Calculations on the band of the O-H stretch of weakly hydrogen-bonded OH bonded to Si (the 2nd highest in wavenumber of 3 such; one mode per cell) at the reacting site after the step Zr-O-H* + HfCl4 → Zr-O-HfCl3* + HCl (earlier: ZrCl4 binds at O-H and loses Cl as HCl, then H2O replaces the grafted group's Cl with OH, releasing HCl (three times)) on hydroxylated α-cristobalite SiO2(101) (single silanols, 4.9 OH/nm²) (1.6 nm² per periodic cell) with GGA-PBEsol (remark: not checked against measurements; the product may have lower forms; rough, from few k-points) yield an infrared band strength per cell, summed over the two in-plane axes of 500 km/mol.